DFT results

## monocation [Ce(SO₃)(H₂O)₇]⁺ in water solution, square antiprismatic, doublet, ligand bound by 1 O; ligand, in any protonation state: sulfite
B3LYP-D4/C-PCM with 12 explicit outer waters results
mean bond length from Ce to the ligand's O: 2.513 Å
mean bond length from Ce to water: 2.597 Å
number of hydrogen bonds donated to the outer waters: 11
number of hydrogen bonds accepted from the outer waters: 9